monoclinic gallium(III) oxide, Zr_Ga–C_O complex, q = -1, sites: Ga (6 O at 1.94–2.08 Å) and O (4 Ga at 1.87–2.08 Å) | r²SCAN | QTAIM charge of a single O atom 2.2 Å away from the defect centre: -1.32 e | QTAIM charge of a single Ga atom 2.3 Å away from the defect centre: 1.81 e | QTAIM charge of a single O atom 2.3 Å away from the defect centre: -1.34 e | QTAIM charge of a single Ga atom 2.4 Å away from the defect centre: 1.77 e | QTAIM charge of a single O atom 2.4 Å away from the defect centre: -1.32 e | QTAIM charge of a single O atom 2.6 Å away from the defect centre: -1.33 e
alpha-quartz SiO2 (P3221), B on Si's site next to interstitial K, charge 0, atom: O with 1 B at 1.50 Å, 1 Si at 1.60 Å and 1 K at 2.47 Å, 1.5 Å from the defect | r²SCAN | net Bader charge on O in the ground state: -1.60 e | change in O Bader charge relative to the perfect crystal: 0.02 e
adsorbate-free Ge(100) with buckled Ge-Ge dimers in a p(2×2) arrangement, O atom (bonded to C and Si, and to Ge of the surface) of intact adsorbed SiMe3(OMe), coverage = 0.78/nm2 | r²SCAN on r²SCAN+rVV10 geometries | O Bader charge (ground state): -1.37 e | Bader charge of O with the core hole (hole charge included): -0.82 e | adsorbate's uptake of Bader electrons in response to core ionisation (overstates the charge transfer): 0.22
amorphous InGaZnO4 with 6.9 OH groups/nm², O atom (in ClHInO; bonded to H and In, and to Ga of the surface; donating an H bond to O) of the adsorbed product of the step O-InCl2* + H2O → O-InCl(OH)* + HCl (earlier: InCl3 monomer binds at O-H and loses Cl as HCl), coverage = 0.86/nm2 | r²SCAN on r²SCAN+rVV10 geometries (remark: one small patch, and a learned potential made the glass; the surface is metastable, as it has a lower form; the product may have lower forms) | O Bader charge (ground state): -1.29 e | Bader charge of O with the core hole (hole charge included): -0.99 e | adsorbate's uptake of Bader electrons in response to core ionisation (overstates the charge transfer): 0.31
HZO (Pc), W_Hf–Sr_Hf complex, polar orthorhombic phase, alternating Hf/Zr (001) layers, charge state 0 | r²SCAN | QTAIM charge of a single O atom 1.0 Å away from the defect centre: -1.09 e | QTAIM charge of a single O atom 2.3 Å away from the defect centre: -1.29 e | O Bader charge averaged over 2 atoms of the type with the lower signed value among 2 types 2.5 Å from the defect center: -1.27 e | net Bader charge of one oxygen atom located 2.5 Å from the center of the defect, for the higher-valued of 2 kinds of site there: -1.23 e | QTAIM charge of a single O atom 2.6 Å away from the defect centre: -1.30 e | O Bader charge averaged over 2 atoms of the type with the lower signed value among 2 types 3.2 Å from the defect center: -1.33 e
monoclinic zirconium dioxide (P2_1/c), Y_Zr–F_O complex, q = 0, 3-fold coordinated O site, host O–Zr bond lengths 2.05–2.16 Å | r²SCAN | QTAIM charge of a single O atom 3.1 Å away from the defect centre: -1.31 e | QTAIM charge of a single O atom 3.3 Å away from the defect centre: -1.36 e | mean Bader charge per atom for 2 O atoms lying 3.4 Å from the defect center: -1.36 e | O Bader charge averaged over 2 atoms of the type with the lower signed value among 2 types 3.6 Å from the defect center: -1.33 e | net Bader charge of one oxygen atom located 3.6 Å from the center of the defect, for the higher-valued of 2 kinds of site there: -1.30 e | QTAIM charge of a single O atom 4.8 Å away from the defect centre: -1.35 e
anatase TiO2(001) hydroxylated to 4.7 terminal OH groups/nm², surface O atom (bonded to 2 Ti; 1.4 Å below the adsorbate-free surface's top heavy atom) beside intact adsorbed butanal, coverage = 0.78/nm2 | r²SCAN on r²SCAN+rVV10 geometries (remark: the real surface's full reconstruction is left out; at best metastable, as a reacted form is lower; a bond of the surface opens) | O Bader charge (ground state): -1.04 e | Bader charge of O with the core hole (hole charge included): -0.67 e
α-aluminum oxide, Hf_Al–C_O complex, charge state +1 | r²SCAN | QTAIM charge of a single O atom 2.5 Å away from the defect centre: -1.39 e | QTAIM charge of a single Al atom 2.7 Å away from the defect centre: 2.47 e | QTAIM charge of a single O atom 2.9 Å away from the defect centre: -1.67 e | QTAIM charge of a single Al atom 3.0 Å away from the defect centre: 2.51 e | QTAIM charge of a single O atom 3.1 Å away from the defect centre: -1.56 e | QTAIM charge of a single O atom 3.2 Å away from the defect centre: -1.67 e
bare Al(111), O atom (in OH; bonded to H, and to 2 Al of the surface) of the adsorbed product of the step H2O → OH* + H* (H2O dissociates at a bond to H), coverage 0.91 per nm² | r²SCAN on r²SCAN+rVV10 geometries (remark: the product may have lower forms) | O Bader charge (ground state): -1.64 e | Bader charge of O with the core hole (hole charge included): -1.04 e | adsorbate's uptake of Bader electrons in response to core ionisation (overstates the charge transfer): 0.33
bare GaAs(110) surface, O atom (bonded to O, and to As of the surface) of intact adsorbed O3, coverage = 0.74/nm2 | r²SCAN on r²SCAN+rVV10 geometries (remark: at best metastable, as a reacted form is lower; a bond of the surface opens) | O Bader charge (ground state): -0.51 e
monoclinic hafnia, Zr_Hf–La_Hf complex, charge state -1 | r²SCAN | QTAIM charge of a single O atom 3.1 Å away from the defect centre: -1.35 e | QTAIM charge of a single Hf atom 3.2 Å away from the defect centre: 2.63 e | QTAIM charge of a single O atom 3.4 Å away from the defect centre: -1.35 e | QTAIM charge of a single O atom 3.8 Å away from the defect centre: -1.36 e | QTAIM charge of a single O atom 3.9 Å away from the defect centre: -1.34 e | QTAIM charge of a single O atom 4.1 Å away from the defect centre: -1.36 e
bare MgO(100) surface, surface O atom (bonded to 4 Mg, and to Al of the adsorbate; 0.3 Å above the adsorbate-free surface's top heavy atom) beside the adsorbed product of the step AlMe3 → AlMe2* + Me*, coverage = 0.71/nm2 | r²SCAN on r²SCAN+rVV10 geometries (remark: the product may have lower forms) | O Bader charge (ground state): -1.70 e | Bader charge of O with the core hole (hole charge included): -0.98 e
quartz-type germania, v_O–v_Ge complex, charge -2, atom: O with 1 Ge at 1.68 Å, 2.0 Å from the defect | r²SCAN | net Bader charge on O in the ground state: -1.21 e | change in O Bader charge relative to the perfect crystal: 0.05 e
Si0.5Ge0.5(100), with OH on each dimer's Si and H on its Ge, on alternate sides of the row, O atom (in CO; bonded to C) of reacted CO (inserted into a surface Ge-Si bond), coverage 0.82 per nm² | r²SCAN on r²SCAN+rVV10 geometries (remark: one random arrangement of the alloy; other products may be lower; less sure, as electrons probably drifted into a level that the hole pulls down) | Bader charge of O with the core hole (hole charge included): -0.70 e | adsorbate's uptake of Bader electrons in response to core ionisation (overstates the charge transfer): 0.79
bare W(110), O atom (bonded to O, and to W of the surface) of intact adsorbed O2, coverage 0.88 per nm² | r²SCAN on r²SCAN+rVV10 geometries (remark: at best metastable, as a reacted form is lower) | O Bader charge (ground state): -0.53 e | Bader charge of O with the core hole (hole charge included): -0.40 e | adsorbate's uptake of Bader electrons in response to core ionisation (overstates the charge transfer): 0.87
hexagonal La2O3 with a bare (0001) surface, surface O atom (bonded to 4 La; 0.8 Å below the adsorbate-free surface's top heavy atom) beside reacted HCOOH (split into CHO2 (on La) and H (on O)), coverage = 0.83/nm2 | r²SCAN on r²SCAN+rVV10 geometries (remark: other products may be lower) | O Bader charge (ground state): -1.36 e